* α-quartz silica, Sb-on-Si substitution, charge 0, spin 1/2, about C1 symmetry, nucleus: Si with 4 O at 1.61 to 1.62 Å, 3.34 Å from the atom with the most spin: DFT-HSE06 (remark: the isotropic part lacks core polarization) isotropic hyperfine constant a(²⁹Si) -13.9 MHz, anisotropic ²⁹Si hyperfine constant b (A∥ = a + 2b) -0.98 MHz
* clean TiN(100), RuO4 adsorbed on a full inhibitor layer of trimethoxy(propyl)silane (bound by Si(nPr)(OMe)3 → SiC5H13O2* + CH3O*; 1.7 per nm²), 1.78 nm² cell: transition-state theory on rev-vdW-DF2//r²SCAN+rVV10 (remark: not checked against measurements; with estimated vibrations) Arrhenius activation energy for molecular desorption (250 °C) 3.02 eV, log10 of the rate coefficient for molecular desorption in s⁻¹ at 150 °C -18.1, log10 of the rate coefficient for molecular desorption in s⁻¹ at 250 °C -11.3, log10 of the rate coefficient for molecular desorption in s⁻¹ at 350 °C -6.6
* MoO₂Br* → MoO₂* + Br* on the Si-terminated Mo₃Si(110) surface: r²SCAN+rVV10//rev-vdW-DF2 (remark: the same calculation in rev-vdW-DF2 missed its lab check) activation energy from the adsorbed reactant 0.87 eV
* a-In–Ga–Zn–O with cation ratio In:Ga:Zn = 4:2:3, nearest metal to an H on metal at an O vacancy holding one H (charge +1): LAK ΔSCF on r²SCAN geometries (remark: not checked against measurements; a learned potential made the glass; without the cell's charged background, about 0.2 eV higher per unit of positive charge; some sites include a lasting rearrangement of the glass) Ga 2p core-level shift (CLS) averaged over 7 Ga sites and referenced to the mean Ga binding energy in the defect-free film 0.31 eV, lower end of the range of Ga 2p binding-energy shifts ΔE_b at 7 Ga sites (zero at the Ga mean of the film without defects) 0.18 eV, Ga 2p core-level binding energy shift relative to the Ga average in the defect-free film (maximum over 7 sites where the atom is Ga) 0.55 eV, Zn 2p core-level shift (CLS) averaged over 4 Zn sites and referenced to the mean Zn binding energy in the defect-free film 0.39 eV, lower end of the range of Zn 2p binding-energy shifts ΔE_b at 4 Zn sites (zero at the Zn mean of the film without defects) 0.28 eV, Zn 2p core-level binding energy shift relative to the Zn average in the defect-free film (maximum over 4 sites where the atom is Zn) 0.51 eV
* amorphous indium-gallium oxide (1:1 In:Ga), interstitial H (charge -1): DFT-r2SCAN (remark: not checked against measurements; a learned potential made the glass; without the cell's charged background, about 0.2 eV higher per unit of positive charge; with the core hole its sign may differ; some sites include a lasting rearrangement of the glass; most sites probably have a lower form) initial-state O 1s ⟨E_B(with defect) − E_B(without defect)⟩ over the same O atoms within 4 Å of the defect (average of 16 sites) -0.12 eV, lowest of 16 per-site averages of the initial-state O 1s XPS binding energy shift for oxygen within 4 Å of the defect, with respect to the same atoms in its absence -0.30 eV, initial-state O 1s BE shift (avg. over O within 4 Å of the defect vs. same atoms without it, max. of 16 sites) 0.06 eV
* transformation of H₂O₂ plus GeH₂(SiH₃)₂ into H₂O plus GeH(OH)(SiH₃)₂ under aqueous conditions, undissociated molecules at 1 mol/L in pure water, no explicit solvent: ωB97M-V/SMD//B3LYP-D4 (remark: checked against only a few measurements) ΔG_rxn at 25 °C -346.0 kJ mol⁻¹, electronic energy of reaction -363.0 kJ mol⁻¹
* bond-breaking step HCOOH* → HCOO* + H* on chlorine-precovered molybdenum (110), 8.9 Cl nm⁻², 1.12 nm² cell: RPBE//rev-vdW-DF2 (remark: not checked against measurements; the layer rearranges into a higher form than its reference, and a lower one may exist) reaction energy E_rxn, non-interacting separate adsorbates 0.84 eV
* Ga₂O₃ in the amorphous phase, O atom (bonded to 3 Ga at 1.86 to 1.95 Å) (the 3rd highest in coupling of 3 such), defect-free, quenched sample 1: LAK on r²SCAN geometries (remark: such values missed their lab check; a learned potential made the glass) nuclear quadrupole coupling constant C_Q of ¹⁷O 4.66 MHz
* gaseous BHFCl, name: chlorofluoroborane: B2GP-PLYP-D3(BJ)//ωB97X-D3(BJ) (remark: not checked against measurements; the ion is at best metastable) adiabatic EA -0.32 eV, vertical detachment energy of the anion 0.86 eV
* one Co atom on free-standing monolayer 1H-MoSe2 with two neighbouring empty Se columns, where it lands: r²SCAN+rVV10 (remark: the spin state depends on the k-mesh) m_Hirshfeld(Co) 1.69 μB, spin moment of the whole cell (N↑ − N↓) 1 μB
* clean Ru(0001) surface, reaction Ru(EtCp)2 → C14H17Ru* + H* (by C-H scission; Ru(EtCp)2 = bis(ethylcyclopentadienyl)ruthenium) at a full inhibitor layer of methanethiol (bound by MeSH → CH3S* + ½ H2; 6.3 per nm²), 1.57 nm² cell: optB88-vdW//r²SCAN+rVV10 (remark: not checked against measurements; a spectator ligand has slipped on or left its metal; the inhibitors move aside, over an unknown barrier) ΔE_TS (vs. separated reactants) 2.97 eV, reaction barrier from the adsorbed state 3.65 eV, transition-state destabilization by the inhibitor (positive if raised), inhibited minus uninhibited surface at their respective best sites 4.64 eV, reaction energy before product desorption, relative to the separated reactants 2.71 eV
* gas-phase reaction PH3 → PH + H2: ωB97M(2)//PBE0-D3(BJ) (remark: not checked against measurements) heat of reaction at 298 K (ΔH, negative if exothermic) 235.1 kJ mol⁻¹
* gaseous ZrCl3(PH3), name: trichloro(phosphine)zirconium: ωB97M-V//ωB97X-D3(BJ) (remark: not checked against measurements) adiabatic EA 1.40 eV
* otherwise hydrogen-covered silicon (001)-(2×1) surface, reaction GeH3* + H* → GeH2* + H2(g) (elimination from an adsorbed fragment; the group's H leaves with the other site's H) at neighbouring atoms of two dimers in one row (Si-GeH3 and Si-H), 2.36 nm² cell: transition-state theory on r²SCAN+rVV10 (remark: not checked against measurements) log10 k (k in s⁻¹) at 400 °C -7.6, log10 k (k in s⁻¹) at 600 °C -2.8, log10 k (k in s⁻¹) at 800 °C 0.1, log10 k (k in s⁻¹) at 1000 °C 2.2
* transition state in the aqueous cleavage of the Ge-H bond of GeH(GeH3)2-H (a cluster model of germanium) by water, 3 further explicit waters, in pure water, direct path with no adduct; at this point: Ge-O forms, Ge-H breaks and 4 H transfers: ωB97M-V/SMD//B3LYP-D4 Wiberg bond index of the Ge–H bond to the leaving group 0.53, intrinsic atomic orbital partial charge on the central germanium atom 0.35 e, charge of the departing H atom in the intrinsic atomic orbital basis -0.29 e, Wiberg bond index of the forming Ge–O bond 0.36
* rupture of the Si–Cl bond on acid (H₃O⁺) hydrolysis of SiH₃-Cl in water, 3 further explicit waters, etchant at 1 mol/L, associative path: ωB97M-V/SMD//B3LYP-D4 (remark: this method missed its lab check; probably too high, as the hydronium must stay beside the bond) electronic energy of the pre-reaction complex with respect to the separated reactants -16.4 kJ mol⁻¹, electronic energy change on forming the intermediate adduct from the isolated reactants -14.2 kJ mol⁻¹, relative electronic energy of transition state 2 (Si-Cl scission and H transfer, separated reactants as zero) 8.1 kJ mol⁻¹, electronic energy of the exit-channel complex relative to the separated-reactant asymptote -10.2 kJ mol⁻¹
* a-In–Ga–Zn–O with cation ratio In:Ga:Zn = 10:1:1, O atom (neighbours Ga at 1.87 Å (which has 4 O), In at 2.11 Å (4 O), In at 2.15 Å (5 O); 2.5 Å from the defect) at an O vacancy (charge 0; the missing O was bonded to 3 In; nearest metals In at 1.8 Å, In at 2.3 Å, In at 2.3 Å, In at 3.1 Å and In at 3.6 Å): LAK on r²SCAN geometries (remark: such values missed their lab check; a learned potential made the glass; it may ionize in a larger cell) nuclear quadrupole coupling constant C_Q of ¹⁷O 3.34 MHz, electric field gradient asymmetry parameter 0.52
* InGaZnO₄ in the amorphous phase, O atom (of a hydroxyl; neighbours Zn at 1.99 Å (which has 4 O), In at 2.18 Å (6 O), Zn at 2.31 Å (5 O); H at 0.978 Å; 0.98 Å from the defect) at interstitial H (charge +1; as a hydroxyl; nearest metals Zn at 2.3 Å, In at 2.5 Å, Zn at 2.6 Å, Ga at 2.6 Å and Zn at 2.8 Å): LAK with a full core hole on r²SCAN geometries (remark: such values missed their lab check; a learned potential made the glass) O K-edge onset energy relative to that of the same atom in the defect-free cell 1.75 eV, O K-edge XANES centroid shift (same atom, with defect minus without) 0.74 eV
* cation-codoped polar orthorhombic HfO₂ containing Mg (6.25% of cation sites) and Ta (12.5% of cation sites), stress-free, one quasi-random Hf26Ta4Mg2O64 cell: DFT-r2SCAN (remark: not checked against measurements) average high-frequency dielectric constant ε_∞ 4.75
* (10-12)[1-210] symmetric tilt grain boundary in AlB2-type TiB2: DFT-r2SCAN d_min(B-B) 1.68 Å, shortest boron-titanium distance 2.21 Å, d_min(Ti-Ti) 2.78 Å
* GaN(10-10) with one NH₂ on each surface Ga atom and one H on each surface N atom, surface N atom (bonded to H and Ga, and to Mo of the adsorbate; 0.1 Å above the adsorbate-free surface's top heavy atom) beside the adsorbed product of the step N-H* + MoO2Cl2 → N-MoO2Cl* + HCl, coverage 1.01 per nm²: r²SCAN ΔSCF on r²SCAN+rVV10 geometries (remark: its lab check passed, but had no case like this; the product may have lower forms) N 1s core-electron binding energy (CEBE) from the adsorbate-free substrate's vacuum level on a scale anchored to one measured line 401.53 eV, N 1s core-level shift with respect to the substrate line 0.46 eV, initial-state contribution to the N 1s core-level shift relative to the substrate peak -0.01 eV, final-state component of the N 1s CLS (referenced to the substrate line) 0.47 eV
* process Mo(NH₂)Br₃(a) → Mo(HBr)(NH)Br₂(a) on a β-Mo₂N(001) slab terminated by Mo/N: RPBE//rev-vdW-DF2 (remark: this method puts whole depositions too far uphill) reaction energy E_rxn, non-interacting separate adsorbates 2.27 eV
* a-In–Ga–Zn–O with cation ratio In:Ga:Zn = 1:2:1, O atom (bonded to 2 In and 1 Ga; 2.71 Å from the defect) at an O vacancy holding one H (charge -1; as H on metal; the missing O was bonded to 1 In, 1 Ga and 1 Zn; nearest metals In at 2.0 Å, Zn at 2.1 Å, Ga at 2.6 Å, Ga at 3.2 Å and Zn at 3.5 Å): DFT-r2SCAN (remark: such values missed their lab check; a learned potential made the glass; metals trap two of the electrons, and in HSE06 such forms are almost never as stable as charge +1; includes a lasting rearrangement of the glass) nuclear quadrupole coupling constant C_Q of ¹⁷O 5.05 MHz, electric field gradient asymmetry parameter 0.08
* AuPb3 in I-42m, r2SCAN structure: LAK + Boltzmann transport with a constant mean free path (remark: not checked against measurements) [ρ(B) − ρ(0)]/ρ(0) (orbital, B ⊥ J, mean of three axes, Bλ = 100 T nm) 5.7 %, [ρ(B) − ρ(0)]/ρ(0) (orbital, B ⊥ J, mean of three axes, Bλ = 1000 T nm) 110 %, longitudinal orbital magnetoresistance Δρ/ρ at Bℓ = 100 T nm, averaged over three axes 3.2 %, longitudinal orbital magnetoresistance Δρ/ρ at Bℓ = 1000 T nm, averaged over three axes 41 %